rutile TiO₂ [P4₂/mnm], silver dopant on a titanium site, charge -2, spin 1/2, about C2h symmetry, nucleus: Ag with 6 O at 2.10 to 2.30 Å, part of the defect and with the most spin | HSE06 hybrid DFT (remark: transition-metal guests' couplings missed their lab check; the orbital term is left out, and may be large) | ¹⁰⁷Ag isotropic hyperfine parameter A_iso: 86.1 MHz | b(¹⁰⁷Ag) (A∥ = a + 2b): -33.6 MHz
wurtzite ZnO [P63mc], Ag on Zn's site next to Li on Zn's site, charge -1, spin 1/2, about Cs symmetry, nucleus: Ag with 4 O at 2.02 to 2.31 Å, part of the defect and with the most spin | r²SCAN on HSE06 geometries (remark: transition-metal guests' couplings missed their lab check; the orbital term is left out, and may be large) | ¹⁰⁷Ag isotropic hyperfine parameter A_iso: -23.1 MHz | b(¹⁰⁷Ag) (A∥ = a + 2b): -24.1 MHz